Computed values

Q: What does SevenNet-l3i5+D3(BJ) (machine-learned potential) give for a neutral vacancy on the Se sublattice (site 1 of 4) in S2Sb6Se4Te3 (P1, #1) (pure-element reservoirs, 30-atom supercell) (remark: doubtful: it relaxed to a cell whose proportions differ from the given one's by over 8%)?
A: The defect formation energy is 1.3 eV.